Simulation summary

Task: estimate the DFT-r2SCAN result for an O atom (bonded to 2 In and 2 Zn; 3.25 Å from the defect) at an O vacancy holding one H (charge -1; as H on metal; the missing O was bonded to 2 In, 1 Ga and 1 Zn; nearest metals Zn at 1.7 Å, Ga at 1.7 Å, In at 2.0 Å, In at 2.3 Å and Zn at 3.2 Å) in amorphous InGaZnO4 (cooled at 3 K/ps) (remark: such values missed their lab check; a learned potential made the glass; it may ionize in a larger cell; metals trap two of the electrons, and in HSE06 such forms are almost never as stable as charge +1).
Answer: electric quadrupole coupling constant C_Q of the O-17 nucleus 2.86 MHz and EFG asymmetry parameter η 0.86